Simulation summary

Mg15Ni14O32 [R32] (temperature: 900) was studied in Boltzmann equation in r2SCAN+U, where its mean phonon Γ/ω at 900 K (r2SCAN+U BTE) equals 5.14 % and its wave-like tunneling fraction of the lattice thermal conductivity at 900 K from the Boltzmann transport equation with r2SCAN+U equals 36.72 %.